Computed values

We ran DFT (PBEsol) on LiFe2Si (Fm-3m) and found that its min. optical phonon freq. at Γ (imag. as negative) is 219.5 cm^-1.
We ran DFT (r2SCAN) on delafossite copper indium oxide (R$\bar{3}$m) (uniaxially strained by -0.75% along [11$\bar{2}$0]) and found that its min. optical phonon freq. at Γ (imag. as negative) is 127.4 cm^-1.